{"formula": "tantalum nitride (TaN)", "sg": "P-6m2", "case": "migration of the C interstitial, resting state: C_N + kicked-out N", "xc": "RPBE on rescaled r2SCAN geometries", "remark": "not checked against measurements; a lower path may have been missed", "activation energy for migration in the (001) plane neglecting zero-point energy [eV]": 2.48, "migration energy Em within the (001) plane including r2SCAN ZPE [eV]": 2.44}
{"formula": "Ta2AlC (tantalum aluminum carbide)", "sg": "P6_3/mmc", "case": "migration of the H interstitial", "xc": "r2SCAN+rVV10 on rescaled r2SCAN geometries", "remark": "not checked against measurements", "activation energy for migration in the (001) plane neglecting zero-point energy [eV]": 0.49, "migration energy Em within the (001) plane including r2SCAN ZPE [eV]": 0.51}
{"formula": "Ti2AlC (titanium aluminum carbide)", "sg": "P6_3/mmc", "case": "migration of the B interstitial", "xc": "r2SCAN+rVV10 on rescaled r2SCAN geometries", "remark": "not checked against measurements", "activation energy for migration in the (001) plane neglecting zero-point energy [eV]": 1.12, "migration energy Em within the (001) plane including r2SCAN ZPE [eV]": 1.11}
{"formula": "tantalum diboride (TaB2)", "sg": "P6/mmm", "case": "migration of the H interstitial", "xc": "PBEsol on rescaled r2SCAN geometries", "remark": "not checked against measurements; the real crystal is probably full of vacancies, unlike this ideal one", "activation energy for migration in the (001) plane neglecting zero-point energy [eV]": 0.43, "migration energy Em within the (001) plane including r2SCAN ZPE [eV]": 0.42}
{"formula": "vanadium aluminum carbide (V2AlC)", "sg": "P6_3/mmc", "case": "migration of the H interstitial", "xc": "RPBE on rescaled r2SCAN geometries", "remark": "not checked against measurements", "activation energy for migration in the (001) plane neglecting zero-point energy [eV]": 0.35, "migration energy Em within the (001) plane including r2SCAN ZPE [eV]": 0.40}
{"formula": "ditantalum nitride (Ta2N)", "sg": "P-31m", "case": "migration of the H interstitial", "xc": "PBEsol on rescaled r2SCAN geometries", "remark": "not checked against measurements; reaching this path from the most stable site may cost more", "activation energy for migration in the (001) plane neglecting zero-point energy [eV]": 0.54, "migration energy Em within the (001) plane including r2SCAN ZPE [eV]": 0.62}
{"formula": "divanadium nitride (V2N)", "sg": "P-31m", "case": "migration of the H interstitial", "xc": "RPBE on rescaled r2SCAN geometries", "remark": "not checked against measurements; reaching this path from the most stable site may cost more", "activation energy for migration in the (001) plane neglecting zero-point energy [eV]": 0.63, "migration energy Em within the (001) plane including r2SCAN ZPE [eV]": 0.69}
{"formula": "Ru-Al compound Ru2Al3", "sg": "I4/mmm", "case": "migration of the F interstitial", "xc": "PBEsol on rescaled r2SCAN geometries", "remark": "not checked against measurements; the barrier differs much at the rougher settings that chose the path", "activation energy for migration in the (001) plane neglecting zero-point energy [eV]": 0.57, "migration energy Em within the (001) plane including r2SCAN ZPE [eV]": 0.57}